Computed values

amorphous InGaZnO4 of low density (4.75 g/cm³), O atom (bonded to 3 In and 1 Zn; 3.98 Å from the defect) at an O vacancy holding two H (charge +2; as one H on metal and a hydroxyl; the missing O was bonded to 2 In and 1 Ga; nearest metals Ga at 1.7 Å, In at 2.0 Å, In at 2.4 Å, Ga at 3.3 Å and Zn at 3.8 Å) | HSE06 on r2SCAN geometries (remark: such values missed their lab check; a learned potential made the glass; the sign means little, as η is near 1) | ¹⁷O quadrupole coupling C_Q (eQV_zz/h): -0.85 MHz